Simulation summary

| Compound | Symmetry | System | Method | Result |
|---|---|---|---|---|
| In2MgGeN4 | I-42m, No. 121 | -1% biaxial strain parallel to (100) | HSE06 | volume per atom 13.4 Å^3/atom |
| CdCu2I4 | I-42m, No. 121 | - | PBEsol | directional harmonic mean hole mass ⟨1/m_h*⟩⁻¹ 0.530 mₑ; isotropic shear modulus μ (Hill approximation) 10.15 GPa; VRH Young's modulus 26.30 GPa; elastic stiffness c11 32.08 GPa; elastic stiffness c12 20.83 GPa |
| CuLaS2 | P-421m, No. 113 | - | r²SCAN | enthalpy of formation -1.58 eV per atom |
| Zn3MgCdS2Te3 | Cm, No. 8 | - | PET-OMAD-S+D3(BJ) (machine-learned potential) | volume per atom 25.2 Å^3/atom |
| TiCs2Br4Cl2 | I4/mmm, No. 139 | - | PET-OMat-S (machine-learned potential) | enthalpy of formation -1.80 eV per atom |
| thortveitite-type cobalt pyroarsenate | - | pressurized to 10 GPa | TM | magnetic moment 0.55 μB per atom |
| Mg6NiPtPd4 | I4/mmm | +1.6% uniaxial strain along [001] | PBEsol+DMFT | largest screened d-shell local moment in the paramagnetic phase 0.052 Bohr magnetons; largest instantaneous d-electron local moment 0.878 Bohr magnetons; m*/m_band 1.073 |
| MgAg2GeSe2Te2 | C2, No. 5 | - | PBEsol | enthalpy of formation -0.30 eV per atom |